PET-OMat-S (machine-learned potential) predicts that CoMnSeTe (#156) (ε_[0001] = +1.5%, uniaxial) has an energy relative to the unstrained cell of 0.719 meV/atom and a uniaxial stress, positive in tension of 0.840 GPa.
DFT (r2SCAN) predicts that ordered Mg0.5Zn0.5O (#166) has an energy relative to the P4mm structure of -0.29 meV/atom.
DFT (PBEsol) predicts that RuV2NbO8 (Cm) has a lattice constant a of 12.11 Å, a lattice constant b of 3.870 Å, a lattice constant c of 6.405 Å, a density of 4.904 g/cm³, a mean distance to the nearest neighbour of 1.835 Å and a β of the conventional cell of 107.0 °.
HSE06@PBE predicts that ordered SnGe0.5Si1.5N4 (#6) (shear strain of +0.75% between the [010] and [100] directions) has a computed band gap of 3.17 eV.